Calculated properties

Compound, Symmetry, Method, Result
LaCrN2, Fdd2, DFT-r2SCAN, degree of spin polarisation of a current flowing in the best direction 0.0 %; largest altermagnetic splitting between spin-up and spin-down bands 0.00 eV; average altermagnetic spin splitting 0.000 eV; energy by which the lowest altermagnetic ordering is favored over its best non-AM competitor -97.8 meV per magnetic atom
Rb2FeCl4, I4/mmm, r²SCAN+U, degree of spin polarisation of a current flowing in the best direction 0.0 %; largest altermagnetic splitting between spin-up and spin-down bands 0.00 eV; average altermagnetic spin splitting 0.000 eV
NiMoO3, R3c, r²SCAN+U, degree of spin polarisation of a current flowing in the best direction 0.0 %; largest altermagnetic splitting between spin-up and spin-down bands 0.00 eV; average altermagnetic spin splitting 0.000 eV; energy by which the lowest altermagnetic ordering is favored over its best non-AM competitor -10.4 meV per magnetic atom
double perovskite Ba2LuRuO6, -, DFT-r2SCAN, degree of spin polarisation of a current flowing in the best direction 0.0 %; largest altermagnetic splitting between spin-up and spin-down bands 0.00 eV; average altermagnetic spin splitting 0.000 eV